Q: What does DD-PBE0 give for F occupying the oxygen site in amorphous 1:4:1 In-Ga-Zn oxide (O site originally coordinated by three Ga at 1.82, 2.03 and 2.18 Å and one In at 2.34 Å) (remark: a learned potential made the glass; not checked against measurements; one site in one model)?
A: The Fermi level, counted upwards from the conduction band minimum, at which the ion takes two electrons and parts into a neutral O vacancy and a distant ion (charge +1) is -0.32 eV.

Q: What does optB86b-vdW on r2SCAN geometries give for Ti diffusing by the vacancy mechanism in ScAl (Pm$\bar{3}$m) (replacing scandium, with a scandium-site vacancy as its partner) (remark: not checked against measurements; the whole cell distorts, so it may depend on the cell's size; activation energies built on it missed their lab check)?
A: The E$_{m}$ (3D) is 1.68 eV and the maximum saddle-point energy of the dopant-moving jumps, with the lowest dopant–vacancy pair as zero is 1.68 eV.

Task: estimate the PBEsol result for the band of the bend of CH bonded to two C and Ru (the 2nd highest in wavenumber of 6 such; one mode per cell) at the reacting site after the step RuCp2 → Ru(C5H5)* + C5H5* on clean Mo(110) (1.1 nm² surface cell) (remark: such values missed their lab check in r2SCAN+rVV10; the product may have lower forms).
Answer: ν̃_harm 1225 1/cm

Task: estimate the harmonic transition-state theory on RPBE//rev-vdW-DF2 result for the surface reaction SiBrCl$_{2}$_ads → SiCl$_{2}$_ads + Br_ads on tetragonal MoSi$_{2}$(110) terminated by both Mo and Si atoms.
Answer: base-10 logarithm of the forward reaction rate constant in s⁻¹ at 200 °C 13.0, base-10 logarithm of the forward reaction rate constant in s⁻¹ at 300 °C 13.1, base-10 logarithm of the forward reaction rate constant in s⁻¹ at 400 °C 13.1 and log10 k$_{b}$ (s⁻¹ per site, unit coverages) at 300 °C 10.6

Task: estimate the HSE06 result for polar orthorhombic (Pca2_1) ZrO$_{2}$, Mg on 3.12% of cation sites, compensating O vacancies on 1.56% of O sites, uncompensated O vacancies on 3.12% of O sites (σ = 0, single SQS configuration, Zr$_{31}$MgO$_{61}$) (remark: not checked against measurements).
Answer: mean strain-clamped static permittivity, electronic plus ionic 26.3, direction-averaged optical permittivity 4.94, static dielectric constant along the long a axis at fixed strain 21.4, ε$_{22}$^S (static) 27.4 and clamped static relative permittivity along the polar axis c 30.1

Task: estimate the rev-vdW-DF2//r2SCAN+rVV10 result for the etch step (*N)SiF3 + HF(g) + H2O(g) → *NH + H2O(g) + SiF4(g) (HF breaking the last Si-N back bond, with H2O as the proton's relay; once the site has reacted with 2 HF) on amorphous Si3N4 with 4.3 NH2 and 4.3 NH per nm² (at the Si that starts bonded to F at 1.57, F at 1.58, F at 1.59 and N at 1.68 Å, whose 1.68 Å bond breaks, 1.16 nm² cell) (remark: not checked against measurements; its edge-sharing tetrahedra may be unusually reactive; one patch of a glass that a learned potential made; one site of one small amorphous model; the reference surface relaxed to a lower form; the surface is metastable, as it has a lower form).
Answer: net energy change from isolated reactants to isolated products -0.80 eV

Q: What does rev-vdW-DF2 give for the reaction Ru(EtCp)2* → Ru(EtCp)* + (EtCp)* on Al-terminated RuAl(100) precovered with 6.2 CH3 per nm² (supercell area of 1.61 nm²) (remark: this method missed its lab check on clean surfaces' barriers; only an estimate, as no saddle converged)?
A: The E$_{a}$ from the adsorbed reactant is 2.73 eV and the TS energy vs. gas-phase reactant is 1.95 eV.

Q: What does harmonic transition-state theory on rev-vdW-DF2 give for the dissociation of adsorbed RuOF4 into adsorbed RuF4 and O on O-precovered Ru(0001) (9.8 O atoms per nm²) (lateral cell area: 1.02 nm²) (remark: this method missed its lab check on clean surfaces' barriers; may be too fast, as any rise to the separated fragments isn't counted)?
A: The log10 γ (reaction probability per gas-phase collision with the surface, no blocking by the layer, 300 °C) is 0.0.